Computed values

| crystal | space group | system | functional | mean radial displacement of the defect's first coordination shell (positive outward) [Å] | displacement d_max of the most displaced host atom [Å] |
|---|---|---|---|---|---|
| ZrTaC₂ | No. 123 | neutral zirconium vacancy, 32-atom host supercell | PBE | 0.028 | 0.049 |
| In₄PAs₂Sb | No. 25 | neutral antimony-on-phosphorus antisite defect, 32-atom host supercell | PBEsol | 0.196 | 0.200 |
| Mo₂Se₃Te | No. 156 | neutral selenium vacancy (site 2 of 3), 24-atom host supercell | PBE+D3(BJ) | -0.056 | 0.070 |
| Zr₆AlSiC₄ | No. 187 | neutral zirconium vacancy (site 1 of 3), 36-atom host supercell | PBEsol | 0.128 | 0.354 |